r2SCAN gives Ga3NAs2 (P3m1) (+1% uniaxial strain along [0001]) an average DOS within approximately ±0.2 eV of the Fermi level of 0.094 states/eV per atom. PBE predicts that MnNbBr6 (P-31m) (remark: doubtful) has an average DOS within approximately ±0.2 eV of the Fermi level of 0.273 states/eV per atom and an electron spin polarization in an energy window around EF of -95.61 %. PBEsol gives PtCo3SnS2 (R-3m) (uniaxial strain ε = -0.8% along [0001]) (remark: doubtful) an average DOS within approximately ±0.2 eV of the Fermi level of 0.853 states/eV per atom and an electron spin polarization in an energy window around EF of -7.06 %. PBE predicts that TaRu2Ag (Fm-3m) has an average DOS within approximately ±0.2 eV of the Fermi level of 1.375 states/eV per atom and a mean Fermi speed of 2.847 10⁵ m/s. r2SCAN gives WNbCN (P-6m2) (at the lattice parameters of HfNbCN) an average DOS within approximately ±0.2 eV of the Fermi level of 0.476 states/eV per atom and a mean Fermi speed of 4.640 10⁵ m/s. PBE predicts that Ta2O4Te (C2/m) (pressurized to 6 GPa) (remark: doubtful) has an average DOS within approximately ±0.2 eV of the Fermi level of 0.117 states/eV per atom. r2SCAN predicts that NiAs-type PtBi (pressurized to 1.5 GPa) has an average DOS within approximately ±0.2 eV of the Fermi level of 0.431 states/eV per atom and a mean Fermi speed of 9.475 10⁵ m/s. r²SCAN+rVV10 predicts that ZrHfMn (Imma) has an average DOS within approximately ±0.2 eV of the Fermi level of 0.878 states/eV per atom. PBEsol gives CdZnSi (P-6m2) (pressurized to 4 GPa) an average DOS within approximately ±0.2 eV of the Fermi level of 0.366 states/eV per atom. r2SCAN predicts that D023 ZrAl3 (I4/mmm) (pressurized to 10 GPa) has an average DOS within approximately ±0.2 eV of the Fermi level of 0.241 states/eV per atom. In experiments on As (R-3m), the Young's modulus is 75.8 GPa. WC predicts that As (Pm-3m) has an average DOS within approximately ±0.2 eV of the Fermi level of 0.441 states/eV per atom, a mean Fermi speed of 15.84 10⁵ m/s, a VRH shear modulus G of 41.41 GPa, a polycrystalline Young's modulus (Hill) of 107.1 GPa, a C11 of 195.3 GPa and a C12 of 31.57 GPa. LDA predicts that SnGe (C2/m) ((010) in-plane biaxial strain of +4.5%) has an average DOS within approximately ±0.2 eV of the Fermi level of 0.445 states/eV per atom, a strain energy of 17.97 meV/atom and an average in-plane stress (tensile positive) of -0.014 GPa. LDA predicts that Sc3CoC4 (Immm) (+2% equibiaxial strain in (001), other strain components zero) (remark: doubtful: the k-mesh, or the interpolation on it, may be too coarse) has an average DOS within approximately ±0.2 eV of the Fermi level of 0.424 states/eV per atom. r²SCAN+rVV10 predicts that VMoSSe3 (P3m1) (at the lattice parameters of TaMoSSe3) has an average DOS within approximately ±0.2 eV of the Fermi level of 0.083 states/eV per atom, an electron spin polarization in an energy window around EF of -35.97 % and a maximum site-projected spin moment of 1.111 μB. PBE gives NbN (P63mc) an average DOS within approximately ±0.2 eV of the Fermi level of 0.300 states/eV per atom, a mean Fermi speed of 3.247 10⁵ m/s and an energy relative to the P63/mmc phase of 190.1 meV/atom. LDA predicts that CuMg4P3 (P-6m2) (at 1 GPa) has an average DOS within approximately ±0.2 eV of the Fermi level of 0.284 states/eV per atom. PBE predicts that TiVW (Imma) has an average DOS within approximately ±0.2 eV of the Fermi level of 1.367 states/eV per atom. rev-vdW-DF2 gives Al4C2Ge (R3m) an average DOS within approximately ±0.2 eV of the Fermi level of 0.270 states/eV per atom. AM05 gives TaWC2 (C2/m) an average DOS within approximately ±0.2 eV of the Fermi level of 0.342 states/eV per atom. PBEsol+D3(BJ) predicts that Au2AgIn2 (P3m1) (remark: doubtful) has an average DOS within approximately ±0.2 eV of the Fermi level of 0.332 states/eV per atom. PBE predicts that Nb (Im-3m) (at 5 GPa) has an average DOS within approximately ±0.2 eV of the Fermi level of 1.503 states/eV per atom and a mean Fermi speed of 5.660 10⁵ m/s. PBEsol gives Zr4AlSn (P-6m2) an average DOS within approximately ±0.2 eV of the Fermi level of 0.809 states/eV per atom. PBE predicts that Pd2B (I4/mcm) has an average DOS within approximately ±0.2 eV of the Fermi level of 0.392 states/eV per atom. PBE gives LiMg2Ga (Fm-3m) an average DOS within approximately ±0.2 eV of the Fermi level of 0.291 states/eV per atom, a mean Fermi speed of 7.012 10⁵ m/s, a VRH shear modulus G of 20.33 GPa, a polycrystalline Young's modulus (Hill) of 52.16 GPa, a C11 of 51.35 GPa and a C12 of 34.29 GPa.